Calculated properties

Compound & Symmetry & Case & Method & Surface energy [J/m2] \\
\hline
Zr6Cu7Zn16 & Fm-3m, No. 225 & (3 3 1) facet & r2SCAN meta-GGA & 1.74 \\
TlCuTe & P4/nmm, No. 129 & (0 0 1) facet & r2SCAN+rVV10 & 0.22 \\
HfRe2 & P6_3/mmc, No. 194 & (11-22) facet & r2SCAN meta-GGA & 3.18 \\
K4CaBr6 & R-3c, No. 167 & (12-32) facet & r2SCAN+rVV10 & 0.28 \\
Sc2MoO6 & P321, No. 150 & (11-21) facet & r2SCAN meta-GGA & 0.95 \\
LaPb2Bi2 & Cmcm, No. 63 & (0 1 0) facet & r2SCAN meta-GGA & 0.31 \\
Th5C4F & C2/m, No. 12 & (2 0 1) facet & r2SCAN meta-GGA & 1.12 \\
Sr15ZnCo8Nb8O48 & P1, No. 1 & (1 2 0) facet, non-spin-polarized & r2SCAN+U & 1.52 \\